With HSE06 hybrid DFT, we obtain for the hydrogen–boron complex (H_i–B_Si) in 4H-SiC (4H polytype, charge -1, spin 1/2, on the hexagonal site of Si, about C3v symmetry, nucleus: C with 1 H at 1.09 Å and 3 Si at 1.85 Å, 2.8 Å from the atom with the most spin) an isotropic ¹³C hyperfine coupling a of 29.4 MHz, an axial ¹³C hyperfine coupling b (A∥ = a + 2b) of 3.35 MHz, a net spin on the atom (in its Voronoi cell) of 0.027 electrons, a net s spin on the atom (in its PAW sphere) of 0.004 electrons and a net p spin on the atom (in its PAW sphere) of 0.018 electrons.
Calculations on a substitutional arsenic atom (As_C) in cubic diamond (C) (charge 0, spin 1/2, about C3v symmetry, nucleus: C with 4 C at 1.52 to 1.56 Å, 2.55 Å from the atom with the most spin, mean of 3 alike) with HSE06 hybrid DFT (remark: the cell is far too small for this state) yield an isotropic ¹³C hyperfine coupling a of 37.5 MHz, an axial ¹³C hyperfine coupling b (A∥ = a + 2b) of -0.23 MHz, a net spin on the atom (in its Voronoi cell) of 0.018 electrons and a net s spin on the atom (in its PAW sphere) of 0.005 electrons.